Calculated properties

Compound; Case; Theory; Remark; Result
elementary step CH3OH* → CH3O* + H* on CO-covered Rh(211) with 9.4 preadsorbed CO per nm²; surface cell area 1.07 nm²; r2SCAN+rVV10//rev-vdW-DF2; "not checked against measurements; the slab's lower magnetic state isn't used"; reaction energy (each species adsorbed separately) 0.23 eV
OCCH2CC(O)O* → CCH2CC(O)O* + O* on Ir(100); -; RPBE//rev-vdW-DF2; not checked against measurements; reaction energy (each species adsorbed separately) 0.12 eV
single-silanol-terminated (101) surface of α-cristobalite SiO2 with a hydroxyl density of 4.9 nm⁻²; etch step (*O)SiF(CH3)2 + HF(g) + NH3(g) → *OH + NH3(g) + SiF2(CH3)2(g) (HF breaking the last Si-O back bond, with NH3 as the proton's relay), 1.63 nm² surface cell; rev-vdW-DF2//r2SCAN+rVV10; not checked against measurements; "reaction energy (from the separated reactants to the separated products) -0.05 eV; reaction energy (from the separated reactants to the adsorbed products, before desorption) -1.13 eV; desorption energy of both gaseous products 1.08 eV"
CH3CHCH2N(CH3)CH3(ads) → CH3CHCH2(ads) + N(CH3)2(ads) on Al/Cu-terminated θ CuAl2(101); -; r2SCAN+rVV10//rev-vdW-DF2; not checked against measurements; reaction energy (each species adsorbed separately) -0.22 eV
otherwise Cl-passivated Si(001)-2×1 surface; reaction InCl3(g) → InCl2* + Cl* (dissociative adsorption) at the two atoms of one dimer (bare Si and bare Si), 2.36 nm² surface cell; rev-vdW-DF2//r2SCAN+rVV10; not checked against measurements; reaction energy (from the separated reactants to the product) -2.67 eV
dissociation of adsorbed HCHO into CH2* and O* on Ru(0001) bearing 1.3 2,4-dimethylpentadienyl per nm²; 1.59 nm² cell, dmpd: 2,4-dimethylpentadienyl; optB88-vdW//rev-vdW-DF2; not checked against measurements; reaction energy (each species adsorbed separately) -0.90 eV
reaction Al(hfac)Cl2* → Al(hfac)Cl* + Cl* on Al/Cu-terminated η2-CuAl(001) (axes b < c < a); hfac: hexafluoroacetylacetonate; RPBE//rev-vdW-DF2; this method puts whole depositions too far uphill; reaction energy (each species adsorbed separately) -0.43 eV
*CH2CH → *C2H2 + *H on the Al/Ru-terminated RuAl(110) facet; -; rev-vdW-DF2; not checked against measurements; reaction energy (each species adsorbed separately) -0.78 eV
the reaction Hf(NH3)Cl* → HfCl* + NH3* on Hf/N-terminated HfN(100); -; r2SCAN+rVV10//rev-vdW-DF2; this method puts whole depositions too far uphill; reaction energy (each species adsorbed separately) 0.09 eV